Computed values

formula	space group	case	measured	theory	remark	result
CaOCl	C2/m, No. 12	-	-	HSE06+BSE	-	binding energy of the lowest direct exciton 3.233 eV; energy of the lowest bright exciton 4.706 eV
MoO3	P63	-2.4% biaxial strain in the (10-10) plane	unstrained MoO3 (Pnma): refractive index 2.3	HSE06+BSE	-	binding energy of the lowest direct exciton 0.502 eV; energy of the lowest bright exciton 3.299 eV; refractive index at 589 nm with excitons 2.677
SeO<sub>2</sub>	Pmc2<sub>1</sub>, No. 26	+2% strain applied along the [010] axis	unstrained SeO2 (P42/mbc): refractive index 1.76 (at 589 nm)	HSE06+BSE	-	binding energy of the lowest direct exciton 1.280 eV; energy of the lowest bright exciton 4.238 eV; refractive index at 589 nm with excitons 2.114
ScAlTa<sub>2</sub>O<sub>8</sub>	Imm2, No. 44	-	-	HSE06+BSE	-	binding energy of the lowest direct exciton 0.443 eV; refractive index at 589 nm with excitons 2.264
Ca2MoO5	C2	at 9 GPa	-	HSE06+BSE	-	binding energy of the lowest direct exciton 1.728 eV; energy of the lowest bright exciton 3.478 eV; refractive index at 589 nm with excitons 2.084
TiGe<sub>2</sub>O<sub>6</sub>	P-31m, No. 162	-	-	HSE06+BSE	-	binding energy of the lowest direct exciton 0.727 eV; energy of the lowest bright exciton 3.507 eV; refractive index at 589 nm with excitons 2.347
Ar	Pm-3n, No. 223	at p = 3 GPa	Ar (solid, Fm-3m) at ambient pressure: exciton binding energy 2.1 eV (single crystal, n=1 Frenkel exciton), refractive index 1.29 (at 488 nm, 60 K)	HSE06+BSE	-	binding energy of the lowest direct exciton 1.713 eV; energy of the lowest bright exciton 8.582 eV; refractive index at 589 nm with excitons 1.518
LiLuC<sub>2</sub>O<sub>6</sub>	R-3, No. 148	-	-	HSE06+BSE	doubtful	binding energy of the lowest direct exciton 2.577 eV; energy of the lowest bright exciton 5.385 eV; refractive index at 589 nm with excitons 1.819